Simulation summary

tungstenite (tungsten disulphide) (space group P63/mmc), V_S-Ta_W associate, 2H polytype, at the measured lattice, charge -1, atom: Ta with 5 S at 2.41 to 2.44 Å and 2 W at 3.04 Å, part of the defect
functional: HSE06 ΔSCF on r²SCAN geometries
remark: such values missed their lab check, which had only other elements; the frozen core may make Ta's shifts 10 to 20% too large
core-level Ta 4f binding-energy shift (relative to Ta on W's site at charge -1): 0.08 eV

monoclinic hafnia, Ta_Hf-Ca_Hf associate, charge -1, atom: Ta with 7 O at 1.90 to 2.24 Å, part of the defect
functional: HSE06 ΔSCF on r²SCAN geometries
remark: such values missed their lab check, which had only other elements; the frozen core may make Ta's shifts 10 to 20% too large
core-level Ta 4f binding-energy shift (relative to Ta on Hf's site at charge +1): -0.61 eV